monoclinic Ag5PdBa6 (C2/m), neutral Pd self-interstitial (Pd(i)), relative to the pure elements, supercell of 36 atoms / DFT-PBEsol / ΔEf -0.15 eV
hexagonal RuNbGe (P-6m2), neutral Ru-on-Ge antisite defect (RuGe), relative to the pure elements, supercell of 36 atoms / DFT-HSE06 (remark: doubtful: it includes the strain energy of another functional's geometry) / ΔEf 2.26 eV
GaP (R-3m), neutral H interstitial, 28-atom cell, P-rich / PBEsol+D3(BJ) (remark: doubtful: it includes the strain energy of another functional's geometry) / ΔEf 1.52 eV
Sn5Ge5Si6 (P1), neutral Sn-on-Ge antisite (site 1 of 5), 32-atom cell, from the pure elements / SCAN+rVV10 (remark: doubtful: it includes the strain energy of another functional's geometry) / ΔEf 0.08 eV